{"formula": "Bi3Hf2Cu", "sg": "P-4m2, No. 115", "case": "substitutional Sb impurity at the Bi site (Sb_Bi) (8-fold site), on 1 of 12 sublattice sites", "xc": "PBEsol", "N(E) within ~0.4 eV of EF [states/eV per atom]": 0.581}
{"formula": "ordered Mg0.2Zn0.8Rh", "sg": "P4/mmm, No. 123", "case": "substitutional Ga impurity at the Zn site (Ga_Zn) (site 2 of 2), on 1 of 16 sublattice sites", "xc": "HISS", "remark": "doubtful: the average over energy may be far from the value at the Fermi level itself, and can even change the other way", "N(E) within ~0.4 eV of EF [states/eV per atom]": 0.314}